gaseous GaCl2(hmds)⁺, doublet, cation of: (bis(trimethylsilyl)amido)dichlorogallium by ωB97X-D3(BJ) → q_Hirshfeld(Ga) 0.56 e, Hirshfeld net atomic charge on each chlorine -0.12 e, Hirshfeld fragment charge, hmds 0.67 e, unpaired spin population on gallium from Hirshfeld analysis 0.03, Hirshfeld ρs per Cl atom 0.01, Hirshfeld spin population on the bis(trimethylsilyl)amido ligand 0.95